DFT-LDA predicts that OsTlBr6 [R-3m] has a largest spin moment on one atom of 1.385 μB.

DD-RSH-CAM gives SrMnSO6 [P312] a largest spin moment on one atom of 3.263 μB.